Calculations on tetragonal Mg$_7$S$_5$Se$_2$ (space group I$\bar{4}$m2, #119) with SevenNet-l3i5+D3(BJ) (machine-learned potential) yield a bulk elastic modulus of 57 GPa. Calculations on orthorhombic ZrMoSi$_4$ (zirconium molybdenum silicide) (space group F222, #22) with MACE-MPA-0 (machine-learned potential) (remark: without LO-TO splitting) yield a highest Γ-point phonon frequency of 369 cm^-1. Calculations on Ru2Rh3Co3 (space group P3m1) with GGA-PBEsol yield a near-Fermi-level density of states (DOS, window half-width ≈ 0.2 eV) of 1.244 states/eV per atom, a spin polarization P close to the Fermi level of -21.21 % and a max. atomic spin moment m$_s$ of 1.806 μB. With GGA-PBEsol, we obtain for PdPtSi2 (space group P21/m) (-0.5% uniaxial strain along [010]) a maximum distance from Pt to its first-shell neighbors of 2.916 Å and an average transverse strain of 0.193 %.